Al7Ga3Se15 (Cc) was studied in DFT (r2SCAN), where its rigidity modulus equals 23 GPa and its elastic modulus equals 56 GPa. Within DFT (r2SCAN), Ti6CoLaSr17Ge2O36 (I4mm) is found to have a rigidity modulus of 83 GPa and an elastic modulus of 208 GPa. BeNbZr2B5 (Amm2) was studied in DFT (r2SCAN), where its rigidity modulus equals 229 GPa and its elastic modulus equals 519 GPa. Within DFT (r2SCAN), Mo4TaTiSc4C10 (P-3m1) is found to have a rigidity modulus of 165 GPa and an elastic modulus of 408 GPa. Within r2SCAN+rVV10, Zn3MgSi4P8 (P-4) is found to have a rigidity modulus of 52 GPa and an elastic modulus of 132 GPa. Within DFT (r2SCAN), AlMg2Y2LiB12 (Pmm2) is found to have a rigidity modulus of 145 GPa and an elastic modulus of 336 GPa. Within r2SCAN+U, NiMg4O5 (P-3m1) is found to have a rigidity modulus of 129 GPa and an elastic modulus of 310 GPa. LuBiCl6 (R3) was studied in DFT (r2SCAN), where its rigidity modulus equals 4 GPa and its elastic modulus equals 11 GPa. silver chloride (P63/mmc) was studied in DFT (r2SCAN), where its rigidity modulus equals 7 GPa and its elastic modulus equals 20 GPa. In the lab, AgCl (Fm-3m) shows a shear modulus of 7.1 GPa and a Young's modulus of 20 GPa. BeSiP2 (Pna21) was studied in DFT (r2SCAN), where its rigidity modulus equals 76 GPa and its elastic modulus equals 182 GPa. Lu5Zr2TiN8 (R-3m) was studied in DFT (r2SCAN), where its rigidity modulus equals 165 GPa and its elastic modulus equals 394 GPa. Within DFT-PBEsol, Ti3Ta7 (P2/m) is found to have a rigidity modulus of 47 GPa and an elastic modulus of 130 GPa. Within DFT (r2SCAN), Eu2AgInAs2H2 (P-4m2) is found to have a rigidity modulus of 26 GPa and an elastic modulus of 66 GPa. Within DFT (r2SCAN), KBaNb2O5F (P4/mmm) is found to have a rigidity modulus of 88 GPa and an elastic modulus of 223 GPa. Within r2SCAN+rVV10, Al2NaKSb8 (P21/m) is found to have a rigidity modulus of 17 GPa and an elastic modulus of 42 GPa. Rb3As9P2 (Pbcn) was studied in r2SCAN+rVV10, where its rigidity modulus equals 5 GPa and its elastic modulus equals 13 GPa. Within DFT (r2SCAN), B2O3NH3 (P1) is found to have a rigidity modulus of 24 GPa and an elastic modulus of 63 GPa. Within DFT-PBEsol, Ni3V11Sc2 (P4/mmm) is found to have a rigidity modulus of 40 GPa and an elastic modulus of 113 GPa. Within DFT (r2SCAN), NbSr2Li3P4 (P-3m1) is found to have a rigidity modulus of 33 GPa and an elastic modulus of 81 GPa. MoEr2O6 (P2/c) was studied in DFT (r2SCAN), where its rigidity modulus equals 79 GPa and its elastic modulus equals 205 GPa. Within DFT (r2SCAN), Sn2Ra (P-3m1) is found to have a rigidity modulus of 21 GPa and an elastic modulus of 53 GPa. Within DFT (r2SCAN), HfBi2La2CaO4 (Amm2) is found to have a rigidity modulus of 18 GPa and an elastic modulus of 48 GPa. Within r2SCAN+U, Ag2BiNi2(AsO4)3 (I41/acd) is found to have a rigidity modulus of 46 GPa and an elastic modulus of 124 GPa. Bi4Sr2BaKO12 (P1) was studied in DFT (r2SCAN), where its rigidity modulus equals 57 GPa and its elastic modulus equals 148 GPa.